First-principles data

| compound | method | remark | result |
|---|---|---|---|
| a single Cu adatom on W(110) with Cr in a quarter of its top layer | r2SCAN+rVV10 | not checked against measurements; the slab's magnetism may be an artefact; the added element's arrangement is assumed | minimum activation energy for surface diffusion by hopping 0.342 eV |
| a single Cu adatom on Ru(0001) with Cu in a quarter of its top layer | RPBE | not checked against measurements; the added element's arrangement is assumed | minimum activation energy for surface diffusion by hopping 0.225 eV |
| single N adatom on the Cu(110) surface | RPBE | the same calculation in r2SCAN+rVV10 missed its lab check on barriers | minimum activation energy for surface diffusion by hopping 0.314 eV; activation energy for adatom hopping in the second easiest direction 0.680 eV |